## tetragonal Li$_4$ScPd$_3$ (P4mm)
r2SCAN meta-GGA results
volume per atom: 15.5 A^3/atom

## orthorhombic Sc$_6$Ni$_2$Si (Immm)
r2SCAN, for the best-conducting or the mean polarisation results
remark: above a zero of ε1 at 0.99 eV that is too damped to count
lowest plasmon energy ħω_p (highest-conductivity or averaged polarization): 14.19 eV

## half-Heusler TiPtSn, temperature: 300
Boltzmann equation in PET-OMat, on a structure that the potential relaxed and DFT didn't results
direction-averaged lattice thermal conductivity at room temperature from the phonon BTE with a machine-learning interatomic potential: 17.56 W/(m·K)
MLIP-BTE lattice thermal conductivity κ$_L$ in the best-conducting direction at room temperature: 17.56 W/(m·K)
lowest directional lattice thermal conductivity at room temperature from the Boltzmann transport equation with a machine-learning interatomic potential: 17.56 W/(m·K)
ratio of maximum to minimum directional lattice thermal conductivity at room temperature from the Boltzmann transport equation with a machine learning interatomic potential: 1.00
isotropic average of κ$_l$ at room temperature in the absence of isotopic disorder (MLFF-based Boltzmann transport calculation): 18.06 W/(m·K)
phonon ⟨Γ/ω⟩ at room temperature (MLIP, BTE): 0.54 %

## trigonal CaCd$_2$As$_2$ (P$\bar{3}$m1), bands: r2scan, direction: fastest, kelvin: 300, field: 100, length: 50
Monte Carlo on r2SCAN's valleys results
maximum electron drift velocity: 1.92 10⁷ cm/s
applied field needed to bring electrons to 90% of their highest drift velocity: 11 kV/cm
field E$_{peak}$ of maximum electron drift velocity: 15 kV/cm
(v$_{peak}$ − v$_d$(2E_peak))/v$_{peak}$ for electrons: 23 %
average electron velocity over the first 50 nm at 100 kV/cm: 4.10 10⁷ cm/s
electron drift mobility in the field direction from Monte Carlo simulation: 2200 cm² V⁻¹ s⁻¹

## monoclinic SrAl$_4$O$_7$ (C2/c), (111) face
r2SCAN+rVV10 results
ionisation energy: 5.78 eV

## AgSn2Se3 (Immm)
r2SCAN+rVV10 results
spectral bandwidth of optical hyperbolicity: 0.00 eV
metric chroma (C*): 2
lightness index L*: 79
CIELAB red–green component: -2
CIELAB yellow-blue coordinate b*: 1
lowest of the three principal plasma energies: 3.21 eV

## rhombohedral CdAlSbTe (R3m)
r2SCAN meta-GGA results
volumetric mass density: 5.03 g/cc
energy relative to competing phases: 18 meV/atom
E$_{coh}$: 2.77 eV/atom

## tetragonal HfGeO$_4$ (I4$_1$/amd)
HSE06 hybrid DFT results
computed direct gap E$_g$^dir: 6.30 eV
computed E$_g$ (with SOC): 6.30 eV

## hexagonal Ti$_5$GaSb$_3$ (P6$_3$/mcm), (11$\bar{2}$2) face
r2SCAN meta-GGA results
vacuum work function: 4.12 eV

## monoclinic Rb$_2$Cd$_3$O$_4$ (Cm)
r2SCAN meta-GGA results
volumetric mass density: 5.52 g/cc
energy relative to competing phases: 43 meV/atom
E$_{coh}$: 3.00 eV/atom

## orthorhombic Lu$_2$ZrO$_5$ (Cmcm)
DD-RSH-CAM with spin-orbit coupling results
computed DD-RSH-CAM direct–fundamental gap difference E$_g$,dir − E$_g$: 0.13 eV

## La3Ni2B2N3 (I4/mmm), (112) surface, no spin
r2SCAN meta-GGA results
surface formation energy: 0.98 J/m^2

## tetragonal La$_4$Nb$_3$VO$_{16}$ (P$\bar{4}$)
r2SCAN+rVV10 results
volumetric mass density: 5.70 g/cc
energy relative to competing phases: 10 meV/atom
E$_{coh}$: 7.08 eV/atom

## defect chalcopyrite CdIn2Te4 (I-4)
HSE06 hybrid DFT results
computed direct gap E$_g$^dir: 1.67 eV
expt.: smallest direct gap 1.25 eV

## orthorhombic Hf$_3$MoN$_6$ (Cmc2$_1$), (110) face
r2SCAN meta-GGA results
ionisation energy: 5.56 eV

## rhombohedral As$_3$Se$_2$ (R$\bar{3}$m)
r2SCAN+rVV10 results
shear modulus: 17 GPa
Young's modulus: 45 GPa

## CuS2 (Pa-3)
r2SCAN meta-GGA results
shear modulus: 37 GPa
Young's modulus: 98 GPa

## Cr6O11 (P-1)
r2SCAN+U results
volumetric mass density: 4.94 g/cc
energy relative to competing phases: 12 meV/atom
N(E$_F$): 0.28 per eV per atom

## orthorhombic Ba$_2$ZnO$_3$ (Immm), no spin
r2SCAN+rVV10 results
E$_{form}$: -2.40 eV/atom

## trigonal Ra$_2$BaO$_3$ (P$\bar{3}$m1)
HSE06 hybrid DFT results
computed direct gap E$_g$^dir: 3.18 eV

## β-Ge3N4 (P63/m)
r2SCAN meta-GGA results
net magnetic moment μ: 0.00 μB per atom

## rhombohedral La$_8$Co$_3$ (R$\bar{3}$)
r2SCAN, with independent particles results
extinction coefficient k of the film at 193 nm: 1.81
film n at 193 nm: 0.77

## scheelite CaWO$_4$, temperature: 300, mass of: Ca, mass: 87.6
Boltzmann equation in r2SCAN+U, with Ca's mass set to 87.6 results
r2SCAN+U Boltzmann-transport lattice thermal conductivity κ$_{lat}$ at room temperature, averaged over x, y and z, with the mass of one element artificially changed: 2.76 W/(m·K)
maximum directional κ$_{lat}$ at room temperature from the phonon BTE with r²SCAN+U force constants and an artificial mass for one element: 2.81 W/(m·K)
smallest principal value of the lattice thermal conductivity tensor at room temperature from the Boltzmann transport equation with r²SCAN+U and a modified mass for one element: 2.65 W/(m·K)
κ$_L$,max/κ$_L$,min at room temperature with the mass of one element modified (r²SCAN+U, BTE): 1.06
average κ$_L$ without isotope scattering at room temperature (r2SCAN+U BTE, one element's mass changed): 2.76 W/(m·K)
average phonon linewidth-to-frequency ratio at room temperature from the r2SCAN+U Boltzmann transport equation with the mass of one element modified: 2.75 %

## hexagonal KZnAs (P6$_3$/mmc)
HSE06 hybrid DFT results
lattice thermal conductivity along the most conductive direction at room temperature from the Boltzmann transport equation with HSE06: 4.42 W/(m·K)